compound	symmetry	functional	result
orthorhombic Zr<sub>3</sub>MoN<sub>4</sub>	Pmm2, no. 25	PET-OMat-S (machine-learned potential)	G<sub>VRH</sub> 133.8 GPa; E<sub>VRH</sub> 341.6 GPa; Poisson's ratio from the Hill-averaged bulk and shear moduli 0.277; longitudinal wave velocity of the polycrystalline aggregate 7.516 km/s; transverse elastic wave velocity in the polycrystal 4.175 km/s; Debye temperature derived from elastic moduli 613.1 K
rhombohedral SnSbSe<sub>3</sub>	R-3, no. 148	rVV10	G<sub>VRH</sub> 13.70 GPa; E<sub>VRH</sub> 35.78 GPa; stiffness matrix element C11 66.95 GPa; stiffness matrix element C12 24.29 GPa; stiffness matrix element C13 18.56 GPa; stiffness matrix element C33 35.38 GPa
In2Ga2P3Bi	Cmm2	PET-OMAD-S (machine-learned potential)	G<sub>VRH</sub> 26.45 GPa; E<sub>VRH</sub> 68.99 GPa; Poisson's ratio from the Hill-averaged bulk and shear moduli 0.304; longitudinal wave velocity of the polycrystalline aggregate 4.128 km/s; transverse elastic wave velocity in the polycrystal 2.189 km/s; Debye temperature derived from elastic moduli 248.3 K
NaCa2SbO	P4/mmm	MACE-MPA-0+D3(BJ) (machine-learned potential)	G<sub>VRH</sub> 44.31 GPa; E<sub>VRH</sub> 107.0 GPa; stiffness matrix element C11 114.7 GPa; stiffness matrix element C12 42.40 GPa; stiffness matrix element C13 31.02 GPa; stiffness matrix element C33 110.5 GPa
BaGaAlTe4	P4/nbm	PET-OMat-S+D3(BJ) (machine-learned potential)	G<sub>VRH</sub> 14.74 GPa; E<sub>VRH</sub> 36.74 GPa; stiffness matrix element C11 37.90 GPa; stiffness matrix element C12 15.35 GPa; stiffness matrix element C13 14.43 GPa; stiffness matrix element C33 55.83 GPa
hexagonal Nb<sub>4</sub>AlGeC<sub>2</sub>	P-6m2, no. 187	PET-OMat-S (machine-learned potential)	G<sub>VRH</sub> 107.1 GPa; E<sub>VRH</sub> 268.1 GPa; stiffness matrix element C11 300.0 GPa; stiffness matrix element C12 94.52 GPa; stiffness matrix element C13 134.6 GPa; stiffness matrix element C33 295.1 GPa
tetragonal Cu<sub>5</sub>NiSn<sub>2</sub>	I4/mmm, no. 139	PET-OMat-S (machine-learned potential)	G<sub>VRH</sub> 32.45 GPa; E<sub>VRH</sub> 89.02 GPa; highest zone-center phonon frequency of the computed cell 218.6 cm^-1; energy of mixing ΔE<sub>mix</sub> (reference states: Ni<sub>3</sub>Sn and Cu<sub>3</sub>Sn, both in space group Pm-3m) 0.485 meV/atom; Poisson's ratio from the Hill-averaged bulk and shear moduli 0.371; longitudinal wave velocity of the polycrystalline aggregate 4.202 km/s
monoclinic Cd<sub>6</sub>Se<sub>4</sub>TeS	Cm, no. 8	Stillinger-Weber (force field)	G<sub>VRH</sub> 29.83 GPa; E<sub>VRH</sub> 75.22 GPa; Poisson's ratio from the Hill-averaged bulk and shear moduli 0.261; longitudinal wave velocity of the polycrystalline aggregate 4.038 km/s; transverse elastic wave velocity in the polycrystal 2.297 km/s; Debye temperature derived from elastic moduli 249.9 K